At the transition-state theory on r²SCAN+rVV10 level, the reaction O-[C4H12NSi]* + Ta(NMe2)5 → O-Ta(NMe2)4* + [C4H12NSi]NMe2 (Ta(NMe2)5 = pentakis(dimethylamido)tantalum) at a full inhibitor layer of bis(dimethylamino)dimethylsilane (bound by SiMe2(NMe2)2 + H* → SiC4H12N* + C2H7N; 2.1 per nm²) on amorphous SiO2 surface bearing 4.1 OH groups per nm² (1.45 nm² cell, gas at 10 Pa) (remark: not checked against measurements; a higher saddle may lie on the way; an unconfirmed saddle; one patch of a glass that a learned potential made; the slab has a lower form; with estimated vibrations) shows a log10(r_net / s⁻¹) per site at 150 °C, competing reactions neglected of -37.9, a log10(r_net / s⁻¹) per site at 250 °C, competing reactions neglected of -31.8 and a log10(r_net / s⁻¹) per site at 350 °C, competing reactions neglected of -27.6. According to transition-state theory on rev-vdW-DF2//r²SCAN+rVV10, the reaction Mo(CO)6 → MoC6O6(NH2)* (in which the surface's Si-N bond parts, with what it took from the surface in brackets) at a full inhibitor layer of 2,2,6,6-tetramethyl-3,5-heptanedione (enol) (bound by Hthd + NH2* → C11H19O2* + NH3; 1.7 per nm²), less one molecule per cell, on a-Si3N4 with an areal density of 4.3 per nm² for NH2 and 4.3 per nm² for NH (1.16 nm² cell, gas at 10 Pa) (remark: not checked against measurements; its edge-sharing tetrahedra may be unusually reactive; one patch of a glass that a learned potential made; the product can fall back, so it assumes a further step that takes 1 s; the reference layer relaxed to a lower form; the slab has a lower form; with estimated vibrations) has a log10(r_net / s⁻¹) per site at 150 °C, competing reactions neglected of -12.7, a log10(r_net / s⁻¹) per site at 250 °C, competing reactions neglected of -10.6 and a log10(r_net / s⁻¹) per site at 350 °C, competing reactions neglected of -10.7. According to transition-state theory on optB88-vdW//r²SCAN+rVV10, the reaction Mo(CO)6 → Mo(CO)5* + CO at a full inhibitor layer of hexanethiol (bound by HexSH + OH* → C6H13S* + H2O; 4.5 per nm²) on amorphous Al2O3 with 7.2 OH per nm² (1.11 nm² cell, gas at 10 Pa) (remark: not checked against measurements; from a constrained structure, not a true saddle; one patch of a glass that a learned potential made; the final products' energy is unknown; the slab has a lower form; with estimated vibrations) has a log10(r_net / s⁻¹) per site at 150 °C, competing reactions neglected of -55.1, a log10(r_net / s⁻¹) per site at 250 °C, competing reactions neglected of -44.6 and a log10(r_net / s⁻¹) per site at 350 °C, competing reactions neglected of -37.5. At the transition-state theory on r²SCAN+rVV10 level, the reaction SiH2I2 → SiH2I* + I* at a full inhibitor layer of butanethiol (bound by BuSH → C4H9S* + ½ H2; 6.1 per nm²) on clean copper (111) surface (1.48 nm² cell, gas at 10 Pa) (remark: not checked against measurements; a higher saddle may lie on the way; no saddle was found; other bonds change too; the inhibitors move aside, over an unknown barrier; the product can fall back, so it assumes a further step that takes 1 s; the products lie above the transition state; with estimated vibrations) shows a log10(r_net / s⁻¹) per site at 250 °C, competing reactions neglected of -29.3, a log10(r_net / s⁻¹) per site at 400 °C, competing reactions neglected of -25.5 and a log10(r_net / s⁻¹) per site at 550 °C, competing reactions neglected of -23.0. According to transition-state theory on r²SCAN+rVV10, the reaction MoCl5 → MoCl4* + Cl* at a full inhibitor layer of acetic acid (bound by AcOH → C2H3O2* + ½ H2; 7.6 per nm²) on clean ruthenium (0001) surface (1.57 nm² cell, gas at 10 Pa) (remark: not checked against measurements; a product has no bond to the surface, and might desorb; each molecule is taken to wait as the bound ion; the adsorbed precursor is ionized, so this holds only at about one per cell; the inhibitors move aside, over an unknown barrier; the product can fall back, so it assumes a further step that takes 1 s; with estimated vibrations) has a log10(r_net / s⁻¹) per site at 250 °C, competing reactions neglected of -12.9, a log10(r_net / s⁻¹) per site at 400 °C, competing reactions neglected of -11.7 and a log10(r_net / s⁻¹) per site at 550 °C, competing reactions neglected of -12.1. At the transition-state theory on rev-vdW-DF2//r²SCAN+rVV10 level, the reaction Mo(C6H6)2 → C12H11Mo* + H* (by C-H scission) at a full inhibitor layer of aniline (bound by aniline → C6H6N* + ½ H2; 2.0 per nm²), less one molecule per cell, on bare W(110) (1.48 nm² cell, gas at 10 Pa) (remark: not checked against measurements; a structure isn't fully relaxed; an unconfirmed saddle; with estimated vibrations) shows a log10(r_net / s⁻¹) per site at 150 °C, competing reactions neglected of 4.2, a log10(r_net / s⁻¹) per site at 250 °C, competing reactions neglected of 4.2 and a log10(r_net / s⁻¹) per site at 350 °C, competing reactions neglected of 4.1. According to transition-state theory on r²SCAN+rVV10, the reaction [C4H7O2]* + HfCp(NMe2)3 → NMe2* + [C4H7O2]Hf(C5H5)(NMe2)2* (HfCp(NMe2)3 = (cyclopentadienyl)tris(dimethylamido)hafnium) at a full inhibitor layer of butanoic acid (bound by nPrCOOH + OH* → C4H7O2* + H2O; 5.0 per nm²) on amorphous HfO2 surface bearing 6.7 OH groups per nm² (1.19 nm² cell, gas at 10 Pa) (remark: not checked against measurements; from a constrained structure, not a true saddle; one patch of a glass that a learned potential made; the final products' energy is unknown; with estimated vibrations) has a log10(r_net / s⁻¹) per site at 150 °C, competing reactions neglected of -46.5, a log10(r_net / s⁻¹) per site at 250 °C, competing reactions neglected of -39.0 and a log10(r_net / s⁻¹) per site at 350 °C, competing reactions neglected of -33.9. According to transition-state theory on rev-vdW-DF2//r²SCAN+rVV10, the reaction Ru(tmm)(CO)3 → Ru(tmm)(CO)2* + CO* (Ru(tmm)(CO)3 = tricarbonyl(trimethylenemethane)ruthenium) at a full inhibitor layer of pyridine (bound by pyridine → C5H4N* + ½ H2; 4.5 per nm²), less one molecule per cell, on bare TiN(100) (1.78 nm² cell, gas at 10 Pa) (remark: not checked against measurements; the product can fall back, so it assumes a further step that takes 1 s; with estimated vibrations) has a log10(r_net / s⁻¹) per site at 150 °C, competing reactions neglected of -21.0, a log10(r_net / s⁻¹) per site at 250 °C, competing reactions neglected of -18.1 and a log10(r_net / s⁻¹) per site at 350 °C, competing reactions neglected of -17.3.